Simulation summary

When the gas-phase reaction Al(C2H5)I2 → Al(C2H5)I + I is calculated with a collision-limit estimate on CCSD(T)//PBE0-D3(BJ) with Lindemann falloff (remark: not checked against measurements), the decadic logarithm of the maximum rate coefficient in s⁻¹ at 300 °C in 100 Pa of N2 is -14.0.

When the gas-phase reaction CH2CCO → CH2C + CO is calculated with a collision-limit estimate on PBE0-D3(BJ) with Lindemann falloff (remark: not checked against measurements), the decadic logarithm of the maximum rate coefficient in s⁻¹ at 300 °C in 100 Pa of N2 is -6.6.

We ran a collision-limit estimate on r²SCAN-D4//PBE0-D3(BJ) with Lindemann falloff on the gas-phase reaction cyclo[CH2CHCHCH2CHCHCHCH] → cyclo[CH2CHCHCHCHCHCHCH] + H (remark: not checked against measurements) and found that its decadic logarithm of the maximum rate coefficient in s⁻¹ at 300 °C in 100 Pa of N2 is -8.1.

We ran a collision-limit estimate on CCSD(T)//PBE0-D3(BJ) with Lindemann falloff on the gas-phase reaction MoO2Br2 → MoOBr2 + O (remark: not checked against measurements) and found that its decadic logarithm of the maximum rate coefficient in s⁻¹ at 300 °C in 100 Pa of N2 is -35.9.

We ran a collision-limit estimate on ωB97M(2)//PBE0-D3(BJ) with Lindemann falloff on the gas-phase reaction WO2F → WOF + O (remark: not checked against measurements) and found that its decadic logarithm of the maximum rate coefficient in s⁻¹ at 300 °C in 100 Pa of N2 is -48.9.

We ran a collision-limit estimate on ωB97M-V//PBE0-D3(BJ) with Lindemann falloff on the gas-phase reaction Rh(MeCp)(chd) → Rh(chd) + MeCp (chd: 1,3-cyclohexadiene) (remark: not checked against measurements; unsure, as CCSD(T) disagrees; a structure keeps a stray imaginary mode) and found that its decadic logarithm of the maximum rate coefficient in s⁻¹ at 300 °C in 100 Pa of N2 is -17.8.

When the gas-phase reaction CH3N(CH3)CH2C(CH3)O → CH3N(CH2)CH3 + CH3CO is calculated with a collision-limit estimate on r²SCAN-D4//PBE0-D3(BJ) with Lindemann falloff (remark: not checked against measurements), the decadic logarithm of the maximum rate coefficient in s⁻¹ at 300 °C in 100 Pa of N2 is -5.5.

We ran a collision-limit estimate on ωB97M-V//PBE0-D3(BJ) with Lindemann falloff on the gas-phase reaction AlH2(N(CH3)2) → AlH2(CH3NCH2) + H (remark: not checked against measurements) and found that its decadic logarithm of the maximum rate coefficient in s⁻¹ at 300 °C in 100 Pa of N2 is -16.9.

We ran a collision-limit estimate on PBE0-D3(BJ) with Lindemann falloff on the gas-phase reaction BH2N(C(CH3)(NCH3))(CH3) → BH2N(C(CH3)(N))(CH3) + CH3 (remark: not checked against measurements) and found that its decadic logarithm of the maximum rate coefficient in s⁻¹ at 300 °C in 100 Pa of N2 is -11.6.

We ran a collision-limit estimate on ωB97M-V//PBE0-D3(BJ) with Lindemann falloff on the gas-phase reaction C2H4 → CH2CH + H (remark: not checked against measurements) and found that its decadic logarithm of the maximum rate coefficient in s⁻¹ at 300 °C in 100 Pa of N2 is -26.8.

We ran a collision-limit estimate on PBE0-D3(BJ) with Lindemann falloff on the gas-phase reaction Ir(MeCp)(chd) → Ir(MeCp) + chd (chd: 1,3-cyclohexadiene) (remark: not checked against measurements; the products need a change of spin) and found that its decadic logarithm of the maximum rate coefficient in s⁻¹ at 300 °C in 100 Pa of N2 is -21.2.

When the gas-phase reaction Hhfac → CF3C(OH)CHCO + CF3 (Hhfac: hexafluoroacetylacetone (enol), hfac: hexafluoroacetylacetonate) is calculated with a collision-limit estimate on ωB97M-V//PBE0-D3(BJ) with Lindemann falloff (remark: not checked against measurements), the decadic logarithm of the maximum rate coefficient in s⁻¹ at 300 °C in 100 Pa of N2 is -13.2.

We ran a collision-limit estimate on ωB97M-V//PBE0-D3(BJ) with Lindemann falloff on the gas-phase reaction Al(CH3CH(CH3)O)I2 → Al(CH3CH(CH3)O)I + I (remark: not checked against measurements) and found that its decadic logarithm of the maximum rate coefficient in s⁻¹ at 300 °C in 100 Pa of N2 is -13.2.

When the gas-phase reaction Al(CH3)ClF → AlF + CH3Cl is calculated with transition-state theory on r²SCAN-D4//PBE0-D3(BJ) with Lindemann falloff (remark: the same calculation in ωB97M-V missed its lab check on main-group rates; the program warned about an electronic state; a bond opens before this saddle, over an unknown barrier), the decadic logarithm of the maximum rate coefficient in s⁻¹ at 300 °C in 100 Pa of N2 is -24.4.

We ran a collision-limit estimate on PBE0-D3(BJ) with Lindemann falloff on the gas-phase reaction RhI3 → RhI2 + I (remark: not checked against measurements; a ground state's spin is unsure; the products need a change of spin) and found that its decadic logarithm of the maximum rate coefficient in s⁻¹ at 300 °C in 100 Pa of N2 is -2.5.

When the gas-phase reaction CH3N(CH3)CH2CHNCH3 → CH3N(CH3)CH2CHN + CH3 is calculated with a collision-limit estimate on r²SCAN-D4//PBE0-D3(BJ) with Lindemann falloff (remark: not checked against measurements), the decadic logarithm of the maximum rate coefficient in s⁻¹ at 300 °C in 100 Pa of N2 is -6.3.

When the gas-phase reaction Rh(hfac)(CO)2 → Rh(hfac)(CO) + CO (hfac: hexafluoroacetylacetonate) is calculated with a collision-limit estimate on CCSD(T)//PBE0-D3(BJ) with Lindemann falloff (remark: not checked against measurements), the decadic logarithm of the maximum rate coefficient in s⁻¹ at 300 °C in 100 Pa of N2 is -1.6.

We ran a collision-limit estimate on ωB97M(2)//PBE0-D3(BJ) with Lindemann falloff on the gas-phase reaction AlBrCl2 → AlCl2 + Br (remark: not checked against measurements) and found that its decadic logarithm of the maximum rate coefficient in s⁻¹ at 300 °C in 100 Pa of N2 is -23.8.

We ran a collision-limit estimate on r²SCAN-D4//PBE0-D3(BJ) with Lindemann falloff on the gas-phase reaction POF3 → PF3 + O (remark: not checked against measurements; the products need a change of spin) and found that its decadic logarithm of the maximum rate coefficient in s⁻¹ at 300 °C in 100 Pa of N2 is -33.9.

We ran a collision-limit estimate on ωB97M-V//PBE0-D3(BJ) with Lindemann falloff on the gas-phase reaction Zr(N(CH3)2)3Cp → Zr(N(CH3)2)2Cp + N(CH3)2 (remark: not checked against measurements) and found that its decadic logarithm of the maximum rate coefficient in s⁻¹ at 300 °C in 100 Pa of N2 is -11.4.

We ran a collision-limit estimate on ωB97M(2)//PBE0-D3(BJ) with Lindemann falloff on the gas-phase reaction NH2CH2CH2NH2 → CH2CH2NH2 + NH2 (remark: not checked against measurements) and found that its decadic logarithm of the maximum rate coefficient in s⁻¹ at 300 °C in 100 Pa of N2 is -14.3.

We ran a collision-limit estimate on r²SCAN-D4//PBE0-D3(BJ) with Lindemann falloff on the gas-phase reaction WOI → WI + O (remark: not checked against measurements) and found that its decadic logarithm of the maximum rate coefficient in s⁻¹ at 300 °C in 100 Pa of N2 is -55.5.

When the gas-phase reaction NbCp(CO)4 → NbCp(CO)3 + CO is calculated with a collision-limit estimate on CCSD(T)//PBE0-D3(BJ) with Lindemann falloff (remark: not checked against measurements; a ground state's spin is unsure; the products need a change of spin), the decadic logarithm of the maximum rate coefficient in s⁻¹ at 300 °C in 100 Pa of N2 is 3.4.

When the gas-phase reaction SiCl(CH3)3 → SiCl(CH3)2 + CH3 is calculated with a collision-limit estimate on PBE0-D3(BJ) with Lindemann falloff (remark: not checked against measurements), the decadic logarithm of the maximum rate coefficient in s⁻¹ at 300 °C in 100 Pa of N2 is -15.1.

When the gas-phase reaction Al(N(CH3)2)(CH3)2 → Al(N(CH3)2)(CH3) + CH3 is calculated with a collision-limit estimate on PBE0-D3(BJ) with Lindemann falloff (remark: not checked against measurements), the decadic logarithm of the maximum rate coefficient in s⁻¹ at 300 °C in 100 Pa of N2 is -12.3.

When the gas-phase reaction BH3 → BH2 + H is calculated with a collision-limit estimate on PBE0-D3(BJ) with Lindemann falloff (remark: not checked against measurements), the decadic logarithm of the maximum rate coefficient in s⁻¹ at 300 °C in 100 Pa of N2 is -27.0.

When the gas-phase reaction [CH3][N]1[SiH]2[N]([CH3])[C]12[CH3] → [CH3][N]1[Si]2[N]([CH3])[C]12[CH3] + H is calculated with a collision-limit estimate on PBE0-D3(BJ) with Lindemann falloff (remark: not checked against measurements), the decadic logarithm of the maximum rate coefficient in s⁻¹ at 300 °C in 100 Pa of N2 is -9.6.

When the gas-phase reaction Al(CH3CH(CH3)O)(C2H5)2 → Al(CH3CH(CH3)O)(C2H5)(CH2) + CH3 is calculated with a collision-limit estimate on PBE0-D3(BJ) with Lindemann falloff (remark: not checked against measurements), the decadic logarithm of the maximum rate coefficient in s⁻¹ at 300 °C in 100 Pa of N2 is -11.8.

We ran a collision-limit estimate on r²SCAN-D4//PBE0-D3(BJ) with Lindemann falloff on the gas-phase reaction SiCl3OCH(CH3)2 → SiCl3OC(CH3)2 + H (remark: not checked against measurements) and found that its decadic logarithm of the maximum rate coefficient in s⁻¹ at 300 °C in 100 Pa of N2 is -16.9.

When the gas-phase reaction CH3C(O)NCH2 → CH3CO + CH2N is calculated with a collision-limit estimate on ωB97M(2)//PBE0-D3(BJ) with Lindemann falloff (remark: not checked against measurements), the decadic logarithm of the maximum rate coefficient in s⁻¹ at 300 °C in 100 Pa of N2 is -9.5.

We ran a collision-limit estimate on PBE0-D3(BJ) with Lindemann falloff on the gas-phase reaction Ru(hfac)2(CO)2 → Ru(hfac)2(CO) + CO (hfac: hexafluoroacetylacetonate) (remark: not checked against measurements) and found that its decadic logarithm of the maximum rate coefficient in s⁻¹ at 300 °C in 100 Pa of N2 is 1.7.

When the gas-phase reaction CF3CHO → CF3CO + H is calculated with a collision-limit estimate on ωB97M(2)//PBE0-D3(BJ) with Lindemann falloff (remark: not checked against measurements), the decadic logarithm of the maximum rate coefficient in s⁻¹ at 300 °C in 100 Pa of N2 is -18.2.